rMS-RPBEl predicts that A15 AlV3 has a density of states within about 0.4 eV of the Fermi level of 1.440 states/eV per atom.

BEEF-vdW predicts that Ta (space group No. 194) has a density of states within about 0.4 eV of the Fermi level of 0.764 states/eV per atom.

PBEsol gives Nb substituting for Sn in CoSn2 (space group I4/mcm) (1 in 16) a density of states within about 0.4 eV of the Fermi level of 0.581 states/eV per atom.

PBEsol gives a Sb-on-Se substitution in SnTiS3Se (space group No. 44) (1 in 6) a density of states within about 0.4 eV of the Fermi level of 0.311 states/eV per atom.

EV93 predicts that a neutral Ta vacancy (site 3 of 3) in Ta3TiVC5 (space group I4mm) (50-atom cell) has a density of states within about 0.4 eV of the Fermi level of 0.326 states/eV per atom.

HSE06 gives a neutral Pd vacancy defect in Ga2AuPdSr (space group No. 67) (30-atom cell) a density of states within about 0.4 eV of the Fermi level of 0.391 states/eV per atom.

r²SCAN-L predicts that CuNiRu (space group No. 156) has a density of states within about 0.4 eV of the Fermi level of 1.204 states/eV per atom.

HSE06 predicts that a Zn-on-Co substitution in Pt3Co (space group No. 221) (1 in 8) has a density of states within about 0.4 eV of the Fermi level of 0.556 states/eV per atom, a spin polarisation near the Fermi level of -1.38 % and a largest spin moment on one atom of 2.509 μB.

SCAN+rVV10 predicts that InNi5P (space group No. 123) (remark: doubtful: the average over energy may be far from the value at the Fermi level itself, and can even change the other way) has a density of states within about 0.4 eV of the Fermi level of 0.393 states/eV per atom.

r²SCAN gives a neutral O vacancy defect (site 1 of 3) in Ti4LaBa3O12 (space group No. 123) (40-atom cell) a density of states within about 0.4 eV of the Fermi level of 0.281 states/eV per atom.

r²SCAN gives Ge substituting for Al in ScCu4Al (space group F-43m) (1 in 4) a density of states within about 0.4 eV of the Fermi level of 0.269 states/eV per atom.

r²SCAN predicts that a neutral Pd vacancy defect (site 2 of 5) in ordered Zr0.5Ti0.5Pd7 (space group No. 123) (32-atom cell) has a density of states within about 0.4 eV of the Fermi level of 0.910 states/eV per atom.

LDA predicts that Ga substituting for As in Ni2As (space group Fm-3m) (25% Ga) has a density of states within about 0.4 eV of the Fermi level of 0.678 states/eV per atom.

r²SCAN predicts that Fe substituting for Pt (next to 2 Ga, 8 Pt and 2 Ti) in TiPt6Ga (space group P4/mmm) (1 in 24) has a density of states within about 0.4 eV of the Fermi level of 0.422 states/eV per atom, a spin polarisation near the Fermi level of -11.93 %, a net spin moment of the cell of 4.023 μB and a largest spin moment on one atom of 3.208 μB.

r²SCAN gives a Sn-on-Pd substitution in 1T-PdSe2 (space group No. 164) (1 in 9) a density of states within about 0.4 eV of the Fermi level of 0.362 states/eV per atom.

HSE06 gives a Zn-on-Ni substitution (next to 4 Al and 8 Ni) in AlNi6Zr (space group No. 123) (1 in 24) a density of states within about 0.4 eV of the Fermi level of 0.171 states/eV per atom.

LDA gives CuRh2Mo (space group No. 139) a density of states within about 0.4 eV of the Fermi level of 0.651 states/eV per atom.

MS1 predicts that a substitutional Nb dopant in Pt (space group No. 225) (12.5% Nb) has a density of states within about 0.4 eV of the Fermi level of 0.918 states/eV per atom.

SCAN+rVV10 gives Bi9La2Sr (space group No. 123) a density of states within about 0.4 eV of the Fermi level of 0.514 states/eV per atom.

HSE12 predicts that a neutral Sr vacancy defect in PtCa3Sr (space group No. 221) (40-atom cell) has a density of states within about 0.4 eV of the Fermi level of 0.533 states/eV per atom.

mBEEF predicts that SnNi2Sb (space group No. 187) has a density of states within about 0.4 eV of the Fermi level of 0.471 states/eV per atom.

LDA (VWN) predicts that a Mo-on-Nb substitution in Au2Nb (space group No. 191) (1 in 9) has a density of states within about 0.4 eV of the Fermi level of 0.465 states/eV per atom.

HSE06 predicts that a W-on-Zr substitution in Zr2HfScN (space group No. 10) (1 in 12) has a density of states within about 0.4 eV of the Fermi level of 0.682 states/eV per atom.

r²SCAN gives HfGe2 (space group No. 153) a density of states within about 0.4 eV of the Fermi level of 0.337 states/eV per atom.